Simulation summary

Calculations on *CH2NC → *CHNC + *H over Mo(111) with optB88-vdW//rev-vdW-DF2 (remark: the same calculation in rev-vdW-DF2 missed its lab check) yield an intrinsic activation energy of the surface step, from the adsorbed reactant of 0.44 eV.
With r2SCAN meta-GGA, we obtain for substitutional Ag on the Al site in aluminum nitride a Bader charge of the Ag atom in charge state +1 of 0.76 e, a Bader charge of the Ag atom in charge state 0 of 0.68 e, a Bader charge of the Ag atom in charge state -1 of 0.54 e and a Bader charge of the Ag atom in charge state -2 of 0.32 e.
Calculations on a surface Hf atom (bonded to 6 O and Cl; 2.9 Å below the surface's top heavy atom; one of 3 alike) of chlorinated monoclinic HfO2(-111), with 2.3 terminal Cl and 6.9 bridging Cl per nm² with PBEsol ΔSCF on r2SCAN+rVV10 geometries (remark: its lab check passed, but had no case like this; its calibration, in a metal, may not carry over; less sure for a transition metal in a compound) yield a Hf 4f7/2 ionization potential (IP, relative to vacuum, aligned to one experimental line) of 22.85 eV.
With DD-r2SCAN, we obtain for substitutional Ni on the Ga site in beta-gallium(III) oxide (space group C2/m, No. 12) (lowest-energy configuration for each charge state) (remark: not checked against measurements) an acceptor level (0/-) above Ev of 2.15 eV, a d(ET − EV)/dp, 0/-1 level of 31 meV/GPa and a shift per unit pressure of the (0/-1) trap depth measured from the conduction band edge, EC − ET of 14 meV/GPa.
With GGA-PBEsol, we obtain for a single Ru atom adsorbed on Pt(100) (remark: the same calculation in r2SCAN+rVV10 missed its lab check on metal adatoms) an energy change on adsorbing an isolated atom on the surface (negative if bound) of -6.360 eV.
Calculations on the aqueous silicon nitride etch step in which water breaks the Si-N bond of the model cluster Si(NHSiH3)2(OH)-NHSiH3 with the help of ethylene diamine (with 3 extra explicit water molecules and 1 M etchant, via an associative route) with ωB97M-V/C-PCM//B3LYP-D4 (remark: this method missed its lab check; in ωB97M-V/SMD it lies below a neighboring minimum, so is no barrier from that side) yield a G_rel of the 2nd TS (H transfer, 25 °C, reference: reactants at infinite separation) of 59.0 kJ/mol and a G_rel of the 4th TS (Si–N bond-breaking step, 25 °C, separated reactants as reference) of 27.0 kJ/mol.
With RPBE on r2SCAN geometries, we obtain for Ru migration by the vacancy mechanism in CuAl2 (space group I4/mcm) (on Al's site, paired with a vacancy of Al, rich limits set by the pure elements or spontaneous vacancies, ignoring other compounds) (remark: the same calculation in r2SCAN missed its lab check; an upper bound; diffusion in real samples may be far faster) an Ea for diffusion, equilibrium cv, Cu-rich of 1.75 eV and an Ea for diffusion, equilibrium cv, Al-rich of 1.98 eV.
Calculations on the pre-reaction complex of the gas-phase reaction SiCl3(CH2CH2CH3) + Si(OH)2(OSiH3)2 → Si(OH)(OSiH3)2(OSiCl2(CH2CH2CH3)) + HCl (singlet; second reactant: a molecular model of a geminal silanol; surface modeled: silica) with r2SCAN-D4//ωB97X-D3(BJ) (remark: not checked against measurements) yield a ΔH_298 with respect to the isolated reactants of -21.7 kJ/mol.
With scalar-relativistic Hartree-Fock, we obtain for an isolated pair of neutral Ru and Pb atoms (lowest electronic state found, classical scattering by the repulsive part of the potential, by centre-of-mass energy) (remark: not checked against measurements) a momentum-transport cross section for collisions at 100 eV of 5.86 Å², a momentum-transport cross section for collisions at 300 eV of 3.74 Å², a momentum-transport cross section for collisions at 1000 eV of 2.13 Å² and a momentum-transport cross section for collisions at 3000 eV of 1.20 Å².
Calculations on the transition state of the gas-phase protolysis Cu(iPr-amd) + N2H4 → Cu(NH2NH) + HiPr-amd (singlet path; HiPr-amd: N,N'-diisopropylacetamidine, iPr-amd: N,N'-diisopropylacetamidinate) with ωB97X-D3(BJ) yield a forming H–N bond length of 1.28 Å and a Mayer bond order of the incipient H···N bond of 0.47.
With PBE0-D3(BJ), we obtain for the gas-phase reaction Ta(NtBu)(NMe2)3 → Ta(NtBu)(NMe2)2 + NMe2 (remark: not checked against measurements) a bond-breaking enthalpy at 298 K of 369.6 kJ/mol and a ΔS(298 K, 1 bar) for the reaction of 214 J/(mol K).
Calculations on the reaction O-[C3H9Si]* + Ru(EtCp)2 → O-Ru(EtCp)* + [C3H9Si]EtCp (Ru(EtCp)2 = bis(ethylcyclopentadienyl)ruthenium) at a full inhibitor layer of (dimethylamino)trimethylsilane (bound by SiMe3(NMe2) + H* → SiC3H9* + C2H7N; 3.4 per nm²) on amorphous TiO2 with 4.1 OH per nm² (1.46 nm² cell, gas at 10 Pa) with transition-state theory on optB88-vdW//r2SCAN+rVV10 (remark: not checked against measurements; one patch of a glass that a learned potential made; with estimated vibrations) yield an EA (Arrhenius) for volatile product desorption at 250 °C of 1.13 eV and a log10[k_des(product) (s⁻¹)] at 250 °C of 7.2.
With CCSD(T)//ωB97X-D3(BJ), we obtain for the gas-phase dissociative ionization e⁻ + Zn(NHMe) → Zn + NHMe⁺ (rearranged) + 2 e⁻ (remark: not checked against measurements) a thermodynamic energy threshold E_thr at 0 K of 6.69 eV.
With r2SCAN meta-GGA, we obtain for an O atom (bonded to 3 In and 1 Zn at 1.97 to 2.18 Å) in indium zinc oxide (amorphous, 2 In per 1 Zn) (defect-free, melt-quenched sample 1) (remark: such values missed their lab check; a learned potential made the glass) a nuclear quadrupole coupling constant C_Q of ¹⁷O of -1.39 MHz and an electric-field-gradient (EFG) asymmetry η of 0.25.
Calculations on substitutional Co on the Ga site in IGZO (space group P2/m, No. 10) (Ga and Zn ordered in rows, charge +1, spin 3/2, about Cs symmetry, nucleus: In with 6 O at 2.15 to 2.31 Å, 3.68 Å from the atom with the most spin) with DD-PBE0 on HSE06 geometries (remark: the ground state is unsure) yield a CQ(¹¹⁵In) of 228 MHz and a Voronoi spin population of the atom of 0.001 electrons.
Calculations on a substrate-free layer, 1.07 nm thick, parallel to the (0001) plane of ruthenium (space group P63/mmc, No. 194) (5-atomic-layer slab, ordered O adsorption on the top side at a coverage of 7.9 × 10¹⁴ atoms/cm², conduction along [1-100] at 300 K) with RPBE on rescaled r2SCAN geometries (remark: not checked against measurements) yield a ballistic conductance per unit width at E − EF = -0.2 eV of 18.4 G₀/nm, a ballistic conductance per unit width at E − EF = -0.1 eV of 18.3 G₀/nm, a ballistic conductance per unit width at E − EF = +0.1 eV of 19.6 G₀/nm and a ballistic conductance per unit width at E − EF = +0.2 eV of 20.3 G₀/nm.
Calculations on C54 TiSi2(001) with 8.3 H atoms per nm², deposited at random and annealed (mean of 2 samples, 157 Å² surface cell, with a the shortest axis and c the longest) with LAK + Boltzmann transport (remark: the same calculation in r2SCAN missed its lab check on pure metals; the bare face reconstructs in this cell) yield a surface diffuseness 1 − p (0 = fully specular) of 0.764, a dρ/d(1/t) per surface in the thick-film limit, averaged over transport directions of 12.50 μΩ cm nm, a thickness-normalized surface resistivity contribution, Δρ·t per surface, thick film, [100] current direction of 13.86 μΩ cm nm and a thickness-normalized surface resistivity contribution, Δρ·t per surface, thick film, [010] current direction of 11.12 μΩ cm nm.
Calculations on Hf-substituted perovskite BaTiO3 (5 Hf on Ti sites per 8 formula units) (1 SQS cell, unstressed, sp. gr. Pm, apc ≤ bpc ≤ cpc) with DFT-LDA (remark: the same calculation in r2SCAN+rVV10 missed its lab check; the cell is polar, so this may be a frozen ferroelectric's response) yield a soft-mode frequency along the a axis of 101 cm⁻¹, a soft-mode frequency (E ∥ b) of 148 cm⁻¹, a c-axis soft-mode frequency of 148 cm⁻¹, a Δε_soft/ε_ion along a of 0.16, a relative contribution of the soft mode to the lattice dielectric constant along b of 0.20 and a soft-mode share of the c-axis lattice permittivity of 0.23.
With r2SCAN+rVV10, we obtain for (benzene)(1,3-cyclohexadiene)ruthenium adsorbed on bare θ-TaN(0001), ending in Ta (associative (non-dissociative) adsorption at 1.12 nm⁻²) (remark: this method missed its lab check; the program warned about an electronic state; partly dissociated, with a bond stretched by over 18%; the surface is metastable, as it has a lower form) an E_ads (negative for stable adsorption) of -5.63 eV.
With r2SCAN+rVV10//rev-vdW-DF2, we obtain for CH3OH on the Sc/Si-terminated ScSi(010) surface (c < a < b setting) (remark: the same calculation in rev-vdW-DF2 missed its lab check; the program warned about an electronic state) an adsorption energy (negative values indicate binding) of -1.02 eV and a formation energy relative to CH4(g), H2O(g) and H2(g) of 0.26 eV.
With r2SCAN+rVV10, we obtain for the reaction MoF6 → MoF5* + F* at a full inhibitor layer of aniline (bound by aniline → C6H6N* + ½ H2; 4.5 per nm²) on clean (100) surface of TiN (simulation cell cross-section 1.78 nm²) a Mo–F distance of the forming or breaking bond in the activated complex of 2.59 Å and a F–Ti distance of the forming or breaking bond in the activated complex of 1.85 Å.
With r2SCAN ΔSCF on r2SCAN+rVV10 geometries, we obtain for a Sn atom (bonded to 4 Cl, and to O of the surface) of intact adsorbed SnCl4 on SiO2(101) (α-cristobalite, single SiOH: 4.9 nm⁻²) (adsorbate coverage of 0.61 per nm²) (remark: its lab check passed, but had no case like this; its calibration, in a metal, may not carry over) a BE(Sn 3d5/2) relative to E_vac of the surface prior to adsorption (single-line experimental calibration) of 493.95 eV.
Calculations on the reaction Si2H6(g) → SiH3* + SiH3* (dissociative adsorption) at the two atoms of one dimer (bare Si and bare Si) on bromine-passivated (2×1) reconstruction of the silicon (001) surface, outside the reaction site (periodic surface cell, 2.36 nm²) with HSE06-D3(BJ)//r2SCAN+rVV10 with a ωB97M-V cluster correction (remark: r2SCAN+rVV10 missed its lab check on barriers) yield a forward reaction barrier from the adsorbed state of 0.86 eV, a transition-state energy relative to the separated reactants of 0.13 eV, an activation energy of the reverse reaction of 2.79 eV and an overall energy barrier (largest rise from any state to a later one) of 0.86 eV.
Calculations on an O atom (bonded to 3 In; to 2 In and 1 Ga without the defect; 3.55 Å from the defect) at interstitial H (charge +1; as a hydroxyl; nearest metals In at 2.7 Å, In at 2.7 Å, In at 2.8 Å, In at 3.0 Å and In at 3.1 Å) in amorphous In-Ga-Zn oxide (In:Ga:Zn = 4:1:1) with r2SCAN meta-GGA (remark: such values missed their lab check; a learned potential made the glass; the structure isn't a minimum in HSE06; includes a lasting rearrangement of the glass) yield a nuclear quadrupole coupling constant C_Q of ¹⁷O of 4.33 MHz and an electric-field-gradient (EFG) asymmetry η of 0.37.